First-principles data

formula  symmetry  functional  remark  bulk modulus B$_0$ [GPa]
Mn5Fe2Co7  P4/mmm  PET-OMat-S (machine-learned potential)  -  163
lithium magnesium iodide (Li$_2$MgI$_4$)  Cmmm  vdW-DF2  -  20
cesium mercury aluminum telluride (CsHg$_2$AlTe$_4$)  I222  PET-OMat-S (machine-learned potential)  -  9
magnesium zirconium molybdenum nitride (Mg$_2$ZrMoN$_4$)  P2/m  SevenNet-0 (machine-learned potential)  -  191
MgCu$_5$ intermetallic  P$\bar{6}$2m  EAM (force field)  -  104
SrBiFeSnO$_6$  R3  DFT-HSE06  not the ground state  140
CsRb3P2F10  Pmm2  PET-MAD-S 1.6 (machine-learned potential)  -  22
CaPdSn intermetallic  P2$_1$/c  DFT-r2SCAN  doubtful: this method may have relaxed the cell to another structure than the given one  51
ZrCoNiZn intermetallic  F222  PET-OMat-S (machine-learned potential)  doubtful: it relaxed to a cell whose proportions differ from the given one's by over 8%  142
hafnium iron hydride (HfFeH)  Pmma  SevenNet-l3i5 (machine-learned potential)  -  170
Ge4H6Cl10Si4  P-1  rVV10  -  10
AlSF  P$\bar{1}$  optPBE-vdW  -  27